Computed values

Compound, Case, Theory, Remark, "Valence band edge relative to the wurtzite VBM, with levels aligned at the anions [eV]", "E_CBM − E_CBM(wurtzite), aligned at the anions [eV]"
"GaN:Zn,Ge (4.17 and 4.17 cat%, respectively), layered hexagonal structure with the layers fixed flat", "fully relaxed, single Ga₄₄Zn₂Ge₂N₄₈ SQS", HSE06 on r²SCAN+rVV10 geometries, not checked against measurements, 0.35, -0.05